Simulation summary

Fe3Cu4 (R3, No. 146), under biaxial strain of +3% in the (10-10) plane by r2SCAN → magnetic moment per atom 1.2 Bohr magnetons per atom
VW3Se6Te2 (P-6m2, No. 187) by r²SCAN+D3(BJ)+SOC (remark: doubtful: the average over energy may be far from the value at the Fermi level itself, and can even change the other way) → DOS near E_F (about ±0.4 eV) 0.128 states/eV per atom
CsCl-type CoSi (Pm-3m), spins alternating (111) planes by PBEsol → cell volume per atom 10 Å³ per atom
Al7P6Sb (R3m) by PET-OMat-S (machine-learned potential) → formation energy per atom -0.5 eV/atom